crystal  symmetry  case  method  remark  result
Ba2C3  Pnnm, orthorhombic  N incorporated on the C sublattice (N_C)  the study of a defect (r2SCAN, against HSE06's band edges)  -  formation energy of the defect with the Fermi level at mid-gap, under growth conditions that favour it -0.31 eV
SrCuAl3  I4mm, tetragonal  -  r²SCAN  -  bulk modulus 67 GPa
NiIrWO6  Cmm2, orthorhombic  -  r²SCAN  -  theoretical density 9.18 g/cm^3; energy above the convex hull of competing phases 89 meV/atom; crystal binding energy relative to isolated atoms 5.64 eV per atom
Li3CuTa8O22  R3, rhombohedral  -  r2SCANh  -  mean atomic volume 11.9 Å³/atom
NdAsO3  Pnma, orthorhombic  -  r²SCAN  -  E_f -2.51 eV per atom
Bi2S3  P-3c1, trigonal  -  rev-vdW-DF2  -  magnetic moment 0.00 Bohr magnetons per atom
HgZn6Ga2S9Cl2  Imm2  -  r2SCAN+rVV10  -  modulus of rigidity (G) 17 GPa; Young modulus 44 GPa
Cs8(SH)4(SeH)3F(210) surface  Pm, monoclinic  -  r2SCAN+rVV10  perhaps lowered by a distortion  E_surf 0.31 J/m2